{"formula": "Ga2Ge2O7", "sg": "Fd-3m", "xc": "DFT-PBEsol", "m_h* (harmonic average over directions) [m_e]": 1.569}